Within r2SCAN+rVV10, the etch step (*Ge)GeCl3 + Cl2(g) → *GeCl + GeCl4(g) (Cl2 breaking the last Ge-Ge back bond; once the site has reacted with 2 Cl2) on Ge(100)(2×1)-Cl, one Cl atop each dimer atom (1.28 nm² surface cell) (remark: includes the strain of a crowded layer) is found to have a length of the newly formed Ge-Cl bond in the product of 2.18 angstrom.
Within r2SCAN+rVV10, the etch step (*Ge)SiCl3 → *GeCl + SiCl2(g) (SiCl2 leaving; once the site has reacted with 2 HCl) on (100) surface of Si$_{0.5}$Ge$_{0.5}$ in the 2×1 reconstruction with one Cl at each end of every dimer (at the Si initially coordinated to three Cl (2.03, 2.03, 2.04 Å) and one Ge (2.43 Å), cleavage of its 2.03 and 2.43 Å bonds, 1.22 nm² surface cell) (remark: includes the strain of a crowded layer; may include the relief of strain in an etched pit; one random arrangement of the alloy) is found to have a length of the newly formed Ge–Cl bond in the product of 2.20 angstrom.